DFT results

## B2 NiTi (Pm-3m, no. 221)
PET-OMat-S (machine-learned potential) results
energy relative to the P21/m structure: 39.48 meV/atom

## Mg3 O4 Zn1 (Cmmm, no. 65)
rigid-ion Morse (force field) results
energy relative to the P21/m structure: 0.36 meV/atom

## LiV2O4 (P2/m)
GGA-PBEsol results
remark: doubtful: it includes the strain energy of another functional's geometry
energy relative to the P21/m structure: -0.49 meV/atom

## hexagonal molybdenum(IV) telluride
r2SCAN+rVV10 results
remark: doubtful: it includes the strain energy of another functional's geometry
energy relative to the P21/m structure: -15.46 meV/atom

## Ba1 Sb2 (Cmmm, no. 65)
LDA results
remark: doubtful: it includes the strain energy of another functional's geometry
energy relative to the P21/m structure: 91.73 meV/atom

## B2 CoFe (Pm-3m, no. 221)
LDA results
remark: doubtful: it includes the strain energy of another functional's geometry
energy relative to the P21/m structure: -28.21 meV/atom

## Nb1 W1 (Cmmm, no. 65)
RPBE results
remark: doubtful: it includes the strain energy of another functional's geometry
energy relative to the P21/m structure: 0.97 meV/atom

## MgSb2 (I4/mmm)
LAK results
remark: doubtful: it includes the strain energy of another functional's geometry
energy relative to the P21/m structure: 133.8 meV/atom

## MoO3 (Cmcm)
rev-vdW-DF2 results
energy relative to the P21/m structure: 17.53 meV/atom

## Zr2N2O (C2/m)
SevenNet-l3i5 (machine-learned potential) results
energy relative to the P21/m structure: -29.23 meV/atom

## Mo1 W1 (Cmmm, no. 65)
PBE+rVV10L results
remark: doubtful: it includes the strain energy of another functional's geometry
energy relative to the P21/m structure: -1.00 meV/atom